* YSc₈(110) surface [No. 139], slab thickness = 6.9 Å: GGA-PBEsol surface energy 1.29 J/m2